Calculated properties

Task: estimate the ωB97M-V//ωB97X-D3(BJ) result for the gas-phase protolysis Pt(MeCp)(CH3)3 + HBr → Pt(MeCp)(CH3)2Br + CH4 (remark: this method missed its lab check on transition metals' reaction enthalpies).
Answer: enthalpy of reaction at 298 K -98.8 kJ mol⁻¹, molar Gibbs energy change on reaction at 100 °C and a pressure of 1 bar -95.1 kJ mol⁻¹, molar Gibbs energy change on reaction at 200 °C and a pressure of 1 bar -94.2 kJ mol⁻¹, molar Gibbs energy change on reaction at 300 °C and a pressure of 1 bar -93.3 kJ mol⁻¹ and molar Gibbs energy change on reaction at 400 °C and a pressure of 1 bar -92.2 kJ mol⁻¹

Q: What does DFT (r2SCAN) give for H-decorated As_Si near the interface of a HfO2/SiO2 stack on Si0.75Ge0.25(001) strained to the Si lattice (depth 3.1 Å in Si0.75Ge0.25 from interface 1, upper Si0.75Ge0.25(001)/SiO2 interface) (remark: one site in one model; one charge is only metastable; the passivant doesn't stay bonded at the defect; the same calculation in HSE06 missed its lab check)?
A: The +2/+1 trap level above the Si0.75Ge0.25 valence band edge is -0.22 eV, the +2/0 trap level above the Si0.75Ge0.25 valence band edge is -0.26 eV and the +1/0 trap level above the Si0.75Ge0.25 valence band edge is -0.30 eV.

Q: What does hybrid DFT (HSE06) give for the v_N–Hf_Al pair in 2H-AlN (total spin moment of 1 μB in the -1 charge state and 0 μB in the -2 charge state) (remark: such values missed their lab check)?
A: The structural relaxation energy of the q = -1 state from the atomic positions of the q = -2 state is 0.65 eV, the Huang-Rhys parameter for charge state -1, from the relaxed geometry of charge state -2 is 11, the effective harmonic phonon energy of the q = -1 potential energy curve in the -1/-2 configuration coordinate diagram is 49 meV, the structural relaxation energy of the q = -2 state from the atomic positions of the q = -1 state is 0.64 eV, the Huang-Rhys parameter for charge state -2, from the relaxed geometry of charge state -1 is 11 and the effective harmonic phonon energy of the q = -2 potential energy curve in the -1/-2 configuration coordinate diagram is 50 meV.

Task: estimate the BEEF-vdW on rescaled rev-vdW-DF2 geometries result for inward diffusion of N at the stepped Ru(10-15) surface (the most weakly bound atom of an adsorbed layer of 4.9 N atoms/nm² (5 per cell), with the others left on the surface, from its most stable site on the surface to that up to 2.15 Å deep) (remark: not checked against measurements; a lower route may have been missed).
Answer: ZPE-uncorrected overall barrier 1.63 eV

Task: estimate the DFT (r2SCAN) result for an In atom (with a share of the trapped electrons; neighbours O at 2.15, 2.21, 2.34 and 2.45 Å; nearest metal Ga at 3.07 Å; 3.48 Å from the defect) at an O vacancy holding one H (charge -1; as H on metal; the missing O was bonded to 2 In and 1 Ga; nearest metals Ga at 1.8 Å, In at 2.0 Å, In at 2.4 Å, In at 3.4 Å and In at 3.5 Å) in amorphous In-Ga mixed oxide with a molar In-to-Ga ratio of 2:1 (remark: a learned potential made the glass; it may ionize in a larger cell; metals trap two of the electrons, and in HSE06 such forms are almost never as stable as charge +1; includes a lasting rearrangement of the glass).
Answer: gain ΔNs in sphere-integrated s-state occupation, referenced to the same atom in the defect-free system 0.22

Q: What does r2SCAN+rVV10 give for a W atom (in Cl3W; bonded to 3 Cl, and to 4 Si of the surface) of reacted WCl5 (split into Cl3W (on Si) and 2 × Cl (on Si)) on bare Si(100) p(2×2) surface with tilted dimers (areal coverage of 0.85 per square nanometer) (remark: other products may be lower)?
A: The smallest bonded W–Cl distance is 2.25 Å, the maximum W–Cl bond length is 2.50 Å, the smallest r(W–Si) to a substrate atom is 2.57 Å, the longest adsorbate–surface W–Si bond is 2.98 Å and the height relative to the topmost heavy atom of the surface before adsorption is 1.4 Å.

Task: estimate the HSE06 on r2SCAN geometries result for an O atom (bonded to 2 In and 1 Zn; 2.79 Å from the defect) at an O vacancy holding one H (charge +1; as H on metal; the missing O was bonded to 1 In, 1 Ga and 1 Zn; nearest metals Ga at 1.7 Å, In at 2.3 Å, Zn at 2.4 Å, In at 3.3 Å and Zn at 3.3 Å) in amorphous InGaZnO_x (In/Ga/Zn molar ratio 2/1/2) (remark: such values missed their lab check; a learned potential made the glass).
Answer: nuclear quadrupole coupling constant C_Q of ¹⁷O 5.74 MHz

Task: estimate the r2SCAN+rVV10 result for the reaction AlCl3(g) + H* → AlCl2* + HCl(g) (exchange with a surface group; the molecule's Cl atom bonds to the surface group's H atom, and the rest of the molecule stays on the surface) at a surface In atom on hydrogen-covered InN(0001) (H adatoms at 0.75 per surface atom, 1.30 nm² cell) (remark: not checked against measurements).
Answer: forward reaction barrier from the adsorbed state 1.70 eV, apparent barrier referenced to separated reactants 0.02 eV and backward barrier from the adsorbed products 0.48 eV